Calculated properties

diamond cubic Si [Fd-3m], substitutional manganese dopant, charge +1, spin 1, about Td symmetry, nucleus: Si with 4 Si at 2.35 to 2.36 Å, 3.88 Å from the atom with the most spin, mean of 12 alike | PBEsol on HSE06 geometries (remark: may be spin-contaminated) | net spin within the atom's Voronoi cell: -0.009 electrons
4H-SiC [P63mc], defect pair of arsenic replacing silicon and a vacancy on the carbon sublattice, 4H polytype, charge +2, spin 1/2, on the hexagonal site of C and the hexagonal site of Si, about C3v symmetry, nucleus: Si with 4 C at 1.87 to 1.93 Å, 5.33 Å from the atom with the most spin, mean of 6 alike | DD-PBE0 on HSE06 geometries | net spin within the atom's Voronoi cell: 0.002 electrons
monoclinic HfO2 [P21/c], interstitial Ta, charge -2, spin 1/2, about C1 symmetry, nucleus: Hf with 7 O at 2.03 to 2.24 Å, 5.23 Å from the atom with the most spin | PBEsol on HSE06 geometries (remark: this charge is never the stable one) | net spin within the atom's Voronoi cell: 0.016 electrons
beta-Si3N4 [P63/m], N on Si's site, charge 0, spin 1/2, about C1 symmetry, nucleus: Si with 4 N at 1.71 to 1.85 Å, 2.99 Å from the atom with the most spin | hybrid DFT (HSE06) | net spin within the atom's Voronoi cell: 0.010 electrons | s-projected spin magnetization within the atom's PAW sphere: 0.001 electrons | l = 1 component of the spin population in the atom's PAW sphere: 0.004 electrons | d-orbital spin population in the atom's PAW sphere: 0.001 electrons
quartz (SiO2) [P3221], defect pair of phosphorus replacing silicon and phosphorus replacing silicon, charge +1, spin 1/2, about C1 symmetry, nucleus: Si with 4 O at 1.60 to 1.64 Å, 3.01 Å from the atom with the most spin | r2SCAN on HSE06 geometries (remark: this charge is never the stable one) | net spin within the atom's Voronoi cell: 0.003 electrons